NbP (space group I4_1md) ((001) biaxial strain, ε = +1.6%) was studied in PBEsol, where its minimum optical phonon frequency ω_min at the Γ point (imaginary modes negative) equals 177.0 cm⁻¹. Within r²SCAN, HfVO4 (space group Pmc2_1) (uniaxial strain ∥ [001]: -0.5%) is found to have a density of states within about 0.4 eV of the Fermi energy of 0.142 states/eV per atom, a spin polarisation in the vicinity of the Fermi level of 98.33 % and a highest spin moment of any atom of 1.062 Bohr magnetons. Within PBEsol, Zr2HfO6 (space group I4/mmm) (under an applied pressure of 4.5 GPa) is found to have a mean atomic volume of 11 Å^3/atom. Within r²SCAN, cubic BaSnO3 (space group Pm-3m) is found to have a Poisson's ratio νH in the Hill approximation of 0.228, a longitudinal wave speed cL in a polycrystal of 6.386 km s⁻¹, an aggregate shear-wave velocity VS of 3.791 km s⁻¹ and a ΘD (elastic) of 516.8 K. As measured, it has a Poisson's ratio of 0.22 (cubic, ceramic, 298 K, about 95% dense, derived from measured E and G), a longitudinal speed of sound of 6373 m/s (cubic, ceramic, about 95% dense, ultrasonic pulse-echo), a transverse speed of sound of 3814 m/s (cubic, ceramic, ultrasonic pulse-echo) and a Debye temperature of 497 K (single crystal, calorimetric, flux-grown, undoped).